HSE12s predicts that PuB12 (space group Fm-3m) (+2% uniaxial strain along [001]) has a mean density of states in a window of roughly ±0.4 eV centred on E_F of 0.085 states/eV per atom, a spin polarisation near the Fermi level of 8.93 % and a largest on-site spin moment of 4.483 μB.

r2SCAN gives Co₂Rh₃NiAl₆ (space group Pm) a mean density of states in a window of roughly ±0.4 eV centred on E_F of 0.419 states/eV per atom.

rMS-RPBEl predicts that Ti₂SiMoC₄ (space group P3m1) (-3% biaxial strain in the (0001) plane, other dimensions held) has a mean density of states in a window of roughly ±0.4 eV centred on E_F of 0.342 states/eV per atom.

HSE06 gives Y₂Co₆Al₃B (space group P-6m2) (-1% uniaxial strain along [0001]) a mean density of states in a window of roughly ±0.4 eV centred on E_F of 0.299 states/eV per atom and a largest on-site spin moment of 1.783 μB.